Simulation summary

At the DFT-LDA level, MgRuIrSn (#216) shows a ΔEf of -0.27 eV/atom.
According to GGA-PBEsol, BAl₃P₂As₂ (#35) has a ΔEf of -0.28 eV/atom.